{"formula": "Ag2Na3", "sg": "P4/mmm, tetragonal", "case": "+4.5% [100]/[001] shear strain", "xc": "DFT (PBEsol)", "density of states within about 0.2 eV of the Fermi level [states/eV per atom]": 0.282, "energy relative to the unstrained cell [meV/atom]": 1.753, "shear stress [GPa]": 0.522}